First-principles data

InAg$_3$Au$_2$ (space group P$\bar{6}$m2, #187)
functional: SevenNet-l3i5 (machine-learned potential)
remark: without LO-TO splitting
highest zone-center phonon frequency: 155 cm-1

Rh$_2$W (space group Immm, #71), with the lattice vectors of WCo$_2$
functional: PET-OMat-S (machine-learned potential)
remark: without LO-TO splitting
highest zone-center phonon frequency: 312 cm-1